crystal & case & functional & result \\
\hline
fourth transition state in the aqueous cleavage of the Si-Si bond of SiF3-Si(OH)3 (a cluster model of silicon) by HF2⁻ & 3 further explicit waters, etchant at 1 mol/L, associative path; at this point: 2 H transfers & B3LYP-D4/C-PCM & silicon–silicon separation along the bond to the leaving group 4.572 Å; magnitude of the imaginary wavenumber 482 cm-1 \\
second intermediate on the aqueous NH₂O⁻ pathway for breaking the Si-Si bond of the SiF₃-SiH₃ silicon cluster & 3 further explicit waters, etchant at 1 mol/L, associative path; at this point: adduct & B3LYP-D4/C-PCM & silicon–silicon separation along the bond to the leaving group 2.396 Å \\
first intermediate of the wet-etch step in which aqueous HF₂⁻ breaks the Si-Si bond of Si(SiH₃)(OH)₂-SiH₃ (cluster model of silicon) & 6 further explicit waters, etchant at 1 mol/L, associative path; at this point: adduct & B3LYP-D4/C-PCM & silicon–silicon separation along the bond to the leaving group 2.424 Å; silicon–fluorine distance in the new bond 1.840 Å; angle subtended at the central atom by the added group and the leaving group 177 deg \\
first TS, Si-Si cleavage of SiF₃-Si(OH)₃ (Si cluster) by OH⁻, aq. & 3 further explicit waters, etchant at 1 mol/L, associative path; at this point: Si-O forms and 2 H transfers & B3LYP-D4/C-PCM & silicon–silicon separation along the bond to the leaving group 2.346 Å; magnitude of the imaginary wavenumber 991 cm-1; length of the partially formed Si-O bond 1.897 Å; angle between the incoming and leaving groups at the reaction center 91 deg \\
the second intermediate in the aqueous cleavage of the Si-Si bond of Si(OH)3-Si(OH)3 (a cluster model of silicon) by HF & 3 further explicit waters, etchant at 1 mol/L, associative path; at this point: with the bond broken and a new group on the center & B3LYP-D4/C-PCM & silicon–silicon separation along the bond to the leaving group 4.221 Å; silicon–fluorine distance in the new bond 1.611 Å; angle subtended at the central atom by the added group and the leaving group 168 deg \\
earliest first-order saddle point in the aqueous hydrolysis of the Si-Si linkage of Si(SiH₃)(OH)₂-SiH₃, a cluster representing silicon & 6 further explicit waters, in pure water, associative path; at this point: Si-O forms and H transfer & B3LYP-D4/C-PCM & silicon–silicon separation along the bond to the leaving group 2.435 Å; magnitude of the imaginary wavenumber 562 cm-1; length of the partially formed Si-O bond 1.955 Å; angle between the incoming and leaving groups at the reaction center 175 deg \\